{"compound": "otherwise clean Si(001)-2×1, with one Ga atom just under the site", "system": "reaction H* + H* → H2(g) (recombinative desorption) at neighbouring atoms of two dimers in one row (Si-H and Si-H), 2.36 nm² cell", "method": "RPBE//r2SCAN+rVV10", "remark": "not checked against measurements; a bare dimer is flat rather than buckled in some state; includes a rearrangement after desorption; other bonds change too", "energy needed to release the adsorbed product into the gas phase [eV]": -0.46}
{"compound": "amorphous SiO2 with 4.1 OH per nm²", "system": "reaction Ru(tmm)(CO)3 → Ru(tmm)(CO)2* + CO (Ru(tmm)(CO)3 = tricarbonyl(trimethylenemethane)ruthenium) at a full inhibitor layer of benzotriazole (bound by benzotriazole + OH* → C6H4N3* + H2O; 2.1 per nm²), less one molecule per cell,, 1.45 nm² cell", "method": "HSE06-D3(BJ)//r2SCAN+rVV10", "remark": "not checked against measurements; one patch of a glass that a learned potential made; the reference layer relaxed to a lower form; the slab has a lower form", "reaction energy from the separated reactants to the adsorbed products [eV]": 0.79, "reaction energy between isolated reactants and isolated products [eV]": 1.08}
{"compound": "boron-doped germanium (Fd-3m) with a substitutional dopant concentration of 6.8×10²⁰ cm⁻³ (1.56 at.%)", "system": "periodic charge-neutral doping, pristine r2SCAN lattice constants, SOC not included, using the L-valley conduction band edge", "method": "r2SCAN", "remark": "not checked against measurements", "p/N_A": 1}
{"compound": "low-density amorphous structure of InGaZnO4 at 5.24 grams per cubic centimetre", "system": "O atom (bonded to 1 Ga and 2 Zn; 3.52 Å from the defect) at interstitial H (charge +1; as a hydroxyl; nearest metals Zn at 2.5 Å, In at 2.7 Å, Ga at 3.2 Å, Ga at 3.4 Å and Zn at 3.5 Å)", "method": "HSE06 on r2SCAN geometries", "remark": "such values missed their lab check; a learned potential made the glass", "¹⁷O quadrupolar coupling constant C_Q [MHz]": 5.67}
{"compound": "wurtzite aluminum nitride", "space_group": "No. 186", "system": "O in an interstitial position, direction-averaged, at a neutral defect density of 1e20 cm^-3", "method": "HSE06 (partly with r2SCAN force constants) + T-matrix and Boltzmann transport", "remark": "the same calculation in r2SCAN missed its lab check", "loss of lattice thermal conductivity (LTC) at 300 K [%]": 45, "increase in thermal resistivity at 300 K [m K/kW]": 2.4}
{"compound": "Pt3I8 (platinum iodide)", "space_group": "No. 92", "method": "RPBE//rev-vdW-DF2", "remark": "not checked against measurements", "Gibbs free energy of formation at 200 °C from solid Pt and I2 gas at 1 bar (harmonic approximation) [eV per atom]": 0.158, "Gibbs free energy of formation at 300 °C from solid Pt and I2 gas at 1 bar (harmonic approximation) [eV per atom]": 0.215, "Gibbs free energy of formation at 400 °C from solid Pt and I2 gas at 1 bar (harmonic approximation) [eV per atom]": 0.271}
{"compound": "amorphous In-Ga-Zn-O (In:Ga:Zn = 5:1:3)", "system": "O atom (neighbours Ga at 1.85 Å (which has 4 O), Zn at 1.97 Å (4 O), In at 2.11 Å (5 O), Zn at 2.46 Å (3 O); 3.19 Å from the defect) at an O vacancy (charge 0; the missing O was bonded to 2 In and 2 Zn; nearest metals Zn at 1.7 Å, Zn at 1.8 Å, In at 2.4 Å, In at 2.7 Å and Zn at 2.7 Å)", "method": "LAK with a full core hole on r2SCAN geometries", "remark": "such values missed their lab check; a learned potential made the glass", "ΔE_onset (O K-edge XAS, relative to the same atom without the defect) [eV]": -0.40, "change in oxygen K-edge X-ray absorption centroid energy from that of the same atom without the defect [eV]": 0.01}
{"compound": "monoclinic hafnium dioxide", "system": "substitutional Ti impurity at the Hf site, with 1 × 10²⁰ cm⁻³ of charge-neutral defects", "method": "PBEsol (partly with r2SCAN force constants) + T-matrix and Boltzmann transport", "remark": "the same calculation in r2SCAN missed its lab check; the host's anharmonic force constants fit less well than usual", "average phonon-defect relaxation rate 1/τ at 1.5 THz, force-constant change only [ns⁻¹]": 0.70, "average phonon-defect relaxation rate 1/τ at 2 THz, force-constant change only [ns⁻¹]": 4.0, "average phonon-defect relaxation rate 1/τ at 3 THz, force-constant change only [ns⁻¹]": 34, "average phonon-defect relaxation rate 1/τ at 4 THz, force-constant change only [ns⁻¹]": 29, "average phonon-defect relaxation rate 1/τ at 6 THz, force-constant change only [ns⁻¹]": 31, "average phonon-defect relaxation rate 1/τ at 8 THz, force-constant change only [ns⁻¹]": 46}
{"compound": "amorphous In-Ga-Zn-O (In:Ga:Zn = 3:1:2)", "system": "Ga atom (with a share of the trapped electrons; neighbours O at 1.88, 1.89 and 1.94 Å; nearest metal Zn at 2.75 Å; 1.46 Å from the defect) at an O vacancy (charge 0; the missing O was bonded to 2 In, 1 Ga and 1 Zn; nearest metals Ga at 1.5 Å, In at 1.9 Å, Zn at 2.0 Å, In at 2.6 Å and Ga at 3.0 Å)", "method": "r2SCAN ΔSCF", "remark": "not checked against measurements; a learned potential made the glass", "Ga 2p XPS binding energy shift vs. the mean over Ga atoms in the defect-free film [eV]": -0.49}
{"compound": "an O vacancy holding two H in amorphous In-Ga-Zn oxide (In:Ga:Zn = 5:1:6)", "system": "mean over sites, Fermi level at the conduction band minimum, against ½O2 and ½H2", "method": "HSE06 (relaxed in HSE06)", "remark": "a learned potential made the glass; not checked against measurements", "ΔE_f (charge +2) [eV]": 1.81}
{"compound": "the gas-phase reaction Al(Me-amd)I2 → AlI2 + Me-amd", "system": "Me-amd: N,N'-dimethylacetamidinate", "method": "r2SCAN+rVV10//PBE0-D3(BJ)", "remark": "not checked against measurements", "heat of reaction, ΔH, at 298 K [kJ/mol]": 472.8}
{"compound": "Li4Sr3Sb4 (lithium strontium antimonide)", "space_group": "No. 71", "system": "crystal structure from r²SCAN, cell edges a, b, c in order of increasing length", "method": "PBEsol", "remark": "without dispersion, so weakly bound layers or chains may lie too far apart", "G/A (ballistic) across (111) [×10¹⁵ S/m²]": 0.0959}
{"compound": "hydrogen-terminated Si(001)-2×1 surface", "system": "reaction Si3H8(g) + H* → Si2H5* + SiH4(g) (exchange with a surface group; the molecule's Si atom gives one of its own H atoms to the leaving group, and takes the surface's) at a surface Si atom, 2.36 nm² simulation cell", "method": "r2SCAN+rVV10", "remark": "not checked against measurements", "E_a (relative to the adsorbed state) [eV]": 1.69, "TS energy vs. separated reactants [eV]": 1.27, "reverse activation barrier measured from the adsorbed final state [eV]": 1.79, "effective energy barrier including the desorption step (largest climb from any state to any later state) [eV]": 1.69}
{"compound": "molybdenum", "space_group": "No. 229", "system": "off-center C_Mo", "method": "r2SCAN + defect scattering theory", "dρ_0/dc (c → 0) [μΩ cm per at.%]": 7.87}
{"compound": "polar orthorhombic (Pca21) ZrO2 with S on 3.12% of the anion sites", "system": "stress-free, Zr32O62S2 cell", "method": "r2SCAN+rVV10", "CN_eff(Zr)": 6.6, "mean bond length of zirconium atoms [Å]": 2.155, "CN_eff(O)": 3.4, "mean bond length of oxygen atoms [Å]": 2.150, "CN_eff(S)": 3.5, "mean bond length of sulfur atoms [Å]": 2.499}
{"compound": "Zn and Si co-doped wurtzite GaN (16.7% and 16.7% of cation sites, respectively)", "system": "(0001) film, -2% biaxial strain, one Ga32Zn8Si8N48 SQS", "method": "r2SCAN+rVV10", "mean Z* of N normal to the c axis [e]": -2.59, "average Born effective charge of N along the c axis [e]": -2.74}
{"compound": "CH2CCHCHCHCHCHCH adsorbed on θ-CuAl2(001) with Al termination", "method": "rev-vdW-DF2", "remark": "this method missed its lab check", "ΔE_form (ref. CH4(g) and H2(g)) [eV]": 7.78}
{"compound": "fluorite-type cobalt disilicide", "space_group": "No. 225", "system": "diffusion of the Mg_Co-Vac_Co complex, path: the lowest for long-range travel", "method": "RPBE", "remark": "not checked against measurements", "migration energy [eV]": 2.91, "migration volume (positive if pressure raises the barrier) [Å³]": 4.8, "strain derivative of the migration barrier for biaxial strain in the (001) plane (tensile positive), minimum over orientations [meV/%]": -135, "strain derivative of the migration barrier for biaxial strain in the (001) plane (tensile positive), maximum over orientations [meV/%]": 12, "smallest signed change in migration barrier per unit tensile strain over all orientations, uniaxial stress along [100] [meV/%]": -43, "(∂E_m/∂ε)_max over orientations, uniaxial stress along [100], tension positive [meV/%]": 47}
{"compound": "perovskite CaZrO3", "system": "(001) film at +3% biaxial strain, space group Cc", "method": "HSE06 on r2SCAN+rVV10 geometries", "remark": "not checked against measurements", "computed band gap E_g [eV]": 5.93}
{"compound": "amorphous In-Ga-Zn oxide (In:Ga:Zn = 10:1:1)", "system": "H atom (neighbours Zn at 1.61 Å (which has 3 O), Ga at 1.75 Å (4 O); nearest O at 2.40 and 2.52 Å; H at 2.07 Å) at an O vacancy holding two H (charge 0; as two H on metals; the missing O was bonded to 2 In, 1 Ga and 1 Zn; nearest metals Ga at 2.2 Å, Zn at 2.2 Å, In at 2.2 Å, In at 2.3 Å and In at 3.6 Å)", "method": "LAK on r2SCAN geometries", "remark": "such values missed their lab check, which had only other elements; a learned potential made the glass", "NQCC C_Q for ²H [MHz]": 0.070, "EFG asymmetry parameter η": 0.46}
{"compound": "pristine C54-TiSi2(001)", "system": "tetrakis(dimethylamido)hafnium adsorbed on a full inhibitor layer of butylphosphonic acid (bound by BuPO3H2 → PC4H10O3* + H*; 3.8 per nm²), less one molecule per cell,, at a gas pressure of 10 Pa, in a 1.57 nm² simulation cell", "method": "transition-state theory on r2SCAN+rVV10", "remark": "not checked against measurements; the slab has a lower form; with estimated vibrations", "log₁₀ of the equilibrium fractional surface coverage of the undissociated molecule at 250 °C, reactions excluded": -8.4}
{"compound": "the reaction AlH(CH3)2* + TiF4* → AlH(CH3)2F* + TiF3* on Al-terminated γ-TiAl(110)", "method": "harmonic transition-state theory on r2SCAN+rVV10//rev-vdW-DF2", "remark": "the same calculation in rev-vdW-DF2 missed its lab check on barriers; the energy of spin polarization is rev-vdW-DF2's; the slab's lower magnetic state isn't used", "log10(k_rev/s⁻¹) at 300 °C, per site at unit coverages": 10.9}
{"compound": "reaction Ir(MeCp)* + O* → Ir* + cyclo[C(CH3)(O)CHCHCHCH]* on Ir(111)", "method": "optB88-vdW//rev-vdW-DF2", "remark": "the same calculation in rev-vdW-DF2 missed its lab check; the saddle is only one stage's, and another may be higher; a much lower path may exist; DFT didn't follow the whole path", "E_a relative to separately adsorbed reactants [eV]": 1.98}
{"compound": "wurtzite GaN with Sc on 41.7% of the cation sites", "system": "(0001) film at 0% biaxial strain, one quasi-random Ga28Sc20N48 cell", "method": "PBEsol", "remark": "not checked against measurements", "longitudinal sound velocity v_33^D [km s⁻¹]": 6.71}
{"compound": "gaseous ZnMe(vinyl)", "system": "name: methyl(vinyl)zinc", "method": "ωB97M-V//ωB97X-D3(BJ)", "weight of C-centered 2p orbitals in the vertical-ionization hole orbital [%]": 78, "weight of H-centered 1s orbitals in the vertical-ionization hole orbital [%]": 10, "weight of C-centered 2s orbitals in the vertical-ionization hole orbital [%]": 8, "portion of the vertically ionised orbital falling outside the shells occupied in the free atoms [%]": 5, "root-mean-square (RMS) radius of the orbital from which the electron is removed in vertical ionization [Å]": 2.2}
{"compound": "the reaction C2H5* → CH3CH* + H* on Si-terminated tetragonal WSi2(112)", "method": "RPBE//rev-vdW-DF2", "remark": "the barrier may be too low, as DFT didn't follow the whole path", "activation energy (E_a) relative to the adsorbed reactant state [eV]": 1.80}
{"compound": "Cl adatom on freestanding monolayer 1T-ZrSe2", "method": "HSE06", "remark": "depends on the cell's size; not checked against measurements", "formation enthalpy of the neutral defect with respect to Cl2(g) [eV]": 0.27}
{"compound": "amorphous Ga-Zn mixed oxide with a molar Ga-to-Zn ratio of 1:1", "system": "O atom (bonded to 2 Ga and 1 Zn; 3.84 Å from the defect) at an O vacancy holding two H (charge +2; as one H on metal and a hydroxyl; the missing O was bonded to 2 Ga and 2 Zn; nearest metals Ga at 1.8 Å, Zn at 2.6 Å, Zn at 2.9 Å, Ga at 3.0 Å and Zn at 3.1 Å)", "method": "LAK on r2SCAN geometries", "remark": "such values missed their lab check; a learned potential made the glass", "¹⁷O quadrupolar coupling constant C_Q [MHz]": 6.29}
{"compound": "the aqueous cleavage of the Si-N bond of Si(NH2)3-NH2 (a cluster model of silicon nitride) by water (helped by NH4⁺)", "system": "3 further explicit waters, etchant at 1 mol/L, associative path", "method": "LC-ωPBE-D3(BJ)/SMD//B3LYP-D4", "remark": "this method missed its lab check", "Gibbs free energy of association of the separated reactants into the reactant complex at 25 °C [kJ/mol]": 2.1, "free energy of TS1 (Si–O formation with H transfer) relative to the isolated reactants at 25 °C [kJ/mol]": 40.7, "Gibbs free energy change for forming the intermediate adduct from the separated reactants at 25 °C [kJ/mol]": -10.1, "free energy of the second transition state (Si–N bond breaking) relative to the isolated reactants at 25 °C [kJ/mol]": -0.2, "product-complex free energy at 25 °C, referenced to the free reactants [kJ/mol]": -97.9}
{"compound": "gaseous InMe(OMe)", "system": "name: methoxo(methyl)indium", "method": "ωB97X-D3(BJ)", "vibrational zero-point energy [eV]": 2.067}
{"compound": "HfO2/SiO2 on (001) Si0.75Ge0.25 coherently strained to silicon", "system": "O atom (bonded to 2 Si at 1.61 to 1.62 Å with an angle of 137°; 4.0 Å from the defect's centre; 2.1 Å into the amorphous SiO2 from the SiO2/HfO2 interface nearest the channel's upper face) at interstitial H (charge -1; 2.2 Å into the amorphous SiO2 from the Si0.75Ge0.25/SiO2 interface at the channel's upper face) in a stack", "method": "HSE06 ΔSCF", "remark": "atoms' shifts narrowly missed their lab check; one small model of the interface; the alloy is an ordered stand-in; includes a wider rearrangement of the stack; atoms move off their sites", "E_B(O 1s, with defect) − E_B(O 1s, same atom without defect) [eV]": -0.12}
{"compound": "zinc blende Si0.5Ge0.5", "system": "substitutional Nb impurity at the Si site, chemically ordered alloy, total spin moment of 0 μ_B in the +1 charge state and 1 μ_B in the 0 charge state", "method": "r2SCAN", "remark": "one charge would lose its carrier to a band; such values missed their lab check", "Franck–Condon relaxation energy in charge state +1 after a vertical transition from charge state 0 [eV]": 0.15, "Franck–Condon relaxation energy in charge state 0 after a vertical transition from charge state +1 [eV]": 0.41}